Calculated properties

Calculations on LaN4PZn2 (I-42m) with Boltzmann equation in the hybrid HSE06 yield a relative coherence contribution to the lattice thermal conductivity at 300 K (HSE06) of 2.00 %, a lattice thermal conductivity anisotropy ratio κ_max/κ_min at 300 K (BTE, HSE06) of 1.49, a smallest eigenvalue of κ_lat (HSE06, phonon BTE, T = 300 K) of 6.71 W/mK, a HSE06 average phonon linewidth-to-frequency ratio at 300 K of 1.6 % and an average κL at 300 K (HSE06, BTE) of 8.90 W/mK.
Calculations on TaV2O6 (P1) with Boltzmann equation in the hybrid HSE06 yield a relative coherence contribution to the lattice thermal conductivity at 300 K (HSE06) of 3.00 % and a HSE06 average phonon linewidth-to-frequency ratio at 300 K of 1.6 %.
Calculations on TlCuCd2Sb2Se2S4 (I-4) with Boltzmann equation in the hybrid HSE06 yield a relative coherence contribution to the lattice thermal conductivity at 300 K (HSE06) of 57 %, a lattice thermal conductivity anisotropy ratio κ_max/κ_min at 300 K (BTE, HSE06) of 1.20, a smallest eigenvalue of κ_lat (HSE06, phonon BTE, T = 300 K) of 0.26 W/mK, a HSE06 average phonon linewidth-to-frequency ratio at 300 K of 6.3 % and an average κL at 300 K (HSE06, BTE) of 0.27 W/mK.
Calculations on Mg3V2O8 (R-3m) with Boltzmann equation in the hybrid HSE06 yield a relative coherence contribution to the lattice thermal conductivity at 300 K (HSE06) of 7.00 %, a lattice thermal conductivity anisotropy ratio κ_max/κ_min at 300 K (BTE, HSE06) of 1.29, a smallest eigenvalue of κ_lat (HSE06, phonon BTE, T = 300 K) of 6.52 W/mK, a HSE06 average phonon linewidth-to-frequency ratio at 300 K of 1.9 % and an average κL at 300 K (HSE06, BTE) of 7.14 W/mK.
With Boltzmann equation in the hybrid HSE06, we obtain for Cu3GeNbO11Ta2 (C2221) a relative coherence contribution to the lattice thermal conductivity at 300 K (HSE06) of 37 %, a HSE06 average phonon linewidth-to-frequency ratio at 300 K of 5.6 % and an average κL at 300 K (HSE06, BTE) of 2.09 W/mK.
Calculations on ordered Sn0.25Ge0.25Si0.5 (I-42d) with Boltzmann equation in the hybrid HSE06 yield a relative coherence contribution to the lattice thermal conductivity at 300 K (HSE06) of 0.00 %, a lattice thermal conductivity anisotropy ratio κ_max/κ_min at 300 K (BTE, HSE06) of 1.12, a smallest eigenvalue of κ_lat (HSE06, phonon BTE, T = 300 K) of 52.78 W/mK, a HSE06 average phonon linewidth-to-frequency ratio at 300 K of 0.2 % and an average κL at 300 K (HSE06, BTE) of 56.99 W/mK.
With Boltzmann equation in the hybrid HSE06, we obtain for iron monoxide (C2/c) a relative coherence contribution to the lattice thermal conductivity at 300 K (HSE06) of 4.00 % and a HSE06 average phonon linewidth-to-frequency ratio at 300 K of 4.1 %.